Computed values

Calculations on SrCaZnF6 in P-31c (at 300 K) with DFT (r2SCAN) yield a lattice thermal conductivity along the a axis within a single 100 nm grain of 1.9 W m-1 K-1, a b-axis κ$_{ph}$ within one 100 nm crystallite of 1.9 W m-1 K-1 and a κ$_L$ ∥ c (within one 100 nm grain) of 1.8 W m-1 K-1. Calculations on Lu$_3$(SeO$_3$)$_4$F in P6$_3$, #173 (at 600 K) with DFT (r2SCAN) yield a lattice thermal conductivity along the a axis within a single 100 nm grain of 0.66 W m-1 K-1, a b-axis κ$_{ph}$ within one 100 nm crystallite of 0.66 W m-1 K-1 and a κ$_L$ ∥ c (within one 100 nm grain) of 1.0 W m-1 K-1. With r²SCAN+rVV10, we obtain for AgInGeS4 in I-4 (600 K) a lattice thermal conductivity along the a axis within a single 100 nm grain of 0.67 W m-1 K-1, a b-axis κ$_{ph}$ within one 100 nm crystallite of 0.67 W m-1 K-1 and a κ$_L$ ∥ c (within one 100 nm grain) of 0.76 W m-1 K-1. With DFT (r2SCAN), we obtain for Ca$_2$ScSbO$_6$ in P2$_1$/c, #14 (at 600 K) a lattice thermal conductivity along the a axis within a single 100 nm grain of 2.9 W m-1 K-1, a b-axis κ$_{ph}$ within one 100 nm crystallite of 2.9 W m-1 K-1 and a κ$_L$ ∥ c (within one 100 nm grain) of 3.0 W m-1 K-1. With r²SCAN+U, we obtain for CaV(BO$_3$)$_2$ in P-1, #2 (at 600 K) a lattice thermal conductivity along the a axis within a single 100 nm grain of 4.8 W m-1 K-1, a b-axis κ$_{ph}$ within one 100 nm crystallite of 4.8 W m-1 K-1 and a κ$_L$ ∥ c (within one 100 nm grain) of 2.8 W m-1 K-1. Calculations on LuSF in R-3m, #166 (at 600 K) with DFT (r2SCAN) yield a lattice thermal conductivity along the a axis within a single 100 nm grain of 2.3 W m-1 K-1, a b-axis κ$_{ph}$ within one 100 nm crystallite of 2.3 W m-1 K-1 and a κ$_L$ ∥ c (within one 100 nm grain) of 1.9 W m-1 K-1. With r²SCAN+rVV10, we obtain for mercury beryllium telluride (HgBeTe2) in Pmc2_1 (300 K) a lattice thermal conductivity along the a axis within a single 100 nm grain of 2.0 W m-1 K-1, a b-axis κ$_{ph}$ within one 100 nm crystallite of 0.89 W m-1 K-1 and a κ$_L$ ∥ c (within one 100 nm grain) of 0.95 W m-1 K-1. Calculations on silver magnesium tin telluride (Ag$_2$MgSnTe$_4$) in I-42m, #121 (at 300 K) with r²SCAN+rVV10 yield a lattice thermal conductivity along the a axis within a single 100 nm grain of 0.79 W m-1 K-1, a b-axis κ$_{ph}$ within one 100 nm crystallite of 0.79 W m-1 K-1 and a κ$_L$ ∥ c (within one 100 nm grain) of 0.56 W m-1 K-1. Calculations on SrAl2Te4 in P4/nbm (at 300 K) with r²SCAN+rVV10 yield a lattice thermal conductivity along the a axis within a single 100 nm grain of 1.1 W m-1 K-1, a b-axis κ$_{ph}$ within one 100 nm crystallite of 1.1 W m-1 K-1 and a κ$_L$ ∥ c (within one 100 nm grain) of 2.3 W m-1 K-1. Calculations on Ba3MgSb2O9 in P63/mmc (at 600 K) with DFT (r2SCAN) yield a lattice thermal conductivity along the a axis within a single 100 nm grain of 1.5 W m-1 K-1, a b-axis κ$_{ph}$ within one 100 nm crystallite of 1.5 W m-1 K-1 and a κ$_L$ ∥ c (within one 100 nm grain) of 1.7 W m-1 K-1. With DFT (r2SCAN), we obtain for orthorhombic CuFe$_2$S$_3$ (at 300 K) a lattice thermal conductivity along the a axis within a single 100 nm grain of 3.2 W m-1 K-1, a b-axis κ$_{ph}$ within one 100 nm crystallite of 3.1 W m-1 K-1 and a κ$_L$ ∥ c (within one 100 nm grain) of 3.4 W m-1 K-1. With r²SCAN+U, we obtain for Ca(VO)2(PO4)2 in Fdd2 (at 300 K) a lattice thermal conductivity along the a axis within a single 100 nm grain of 2.5 W m-1 K-1, a b-axis κ$_{ph}$ within one 100 nm crystallite of 2.3 W m-1 K-1 and a κ$_L$ ∥ c (within one 100 nm grain) of 3.5 W m-1 K-1. Calculations on cobalt gold oxide (CoAuO$_2$) in P6$_3$/mmc, #194 (at 600 K) with r²SCAN+U yield a lattice thermal conductivity along the a axis within a single 100 nm grain of 27 W m-1 K-1, a b-axis κ$_{ph}$ within one 100 nm crystallite of 27 W m-1 K-1 and a κ$_L$ ∥ c (within one 100 nm grain) of 9.3 W m-1 K-1. With r²SCAN+rVV10, we obtain for CaSc2Te4 in P2/m (at 300 K) a lattice thermal conductivity along the a axis within a single 100 nm grain of 3.4 W m-1 K-1, a b-axis κ$_{ph}$ within one 100 nm crystallite of 4.2 W m-1 K-1 and a κ$_L$ ∥ c (within one 100 nm grain) of 2.2 W m-1 K-1. Calculations on Ni2GaSeS2 in P1 (at 600 K) with DFT (r2SCAN) yield a lattice thermal conductivity along the a axis within a single 100 nm grain of 1.4 W m-1 K-1, a b-axis κ$_{ph}$ within one 100 nm crystallite of 1.4 W m-1 K-1 and a κ$_L$ ∥ c (within one 100 nm grain) of 1.4 W m-1 K-1. Calculations on zinc hexafluorogermanate in R-3, #148 (at 300 K) with DFT (r2SCAN) yield a lattice thermal conductivity along the a axis within a single 100 nm grain of 3.9 W m-1 K-1, a b-axis κ$_{ph}$ within one 100 nm crystallite of 3.9 W m-1 K-1 and a κ$_L$ ∥ c (within one 100 nm grain) of 5.1 W m-1 K-1.